Compound & Case & Theory & Remark & Quadrupole coupling C_Q of ¹⁷O [MHz] \\
\hline
amorphous InGaZnO4 of low density (4.75 g/cm³) & O atom (bonded to 1 In, 1 Ga and 1 Zn at 1.87 to 2.16 Å), defect-free, quenched sample 1 & LAK on r2SCAN geometries & such values missed their lab check; a learned potential made the glass & -4.28 \\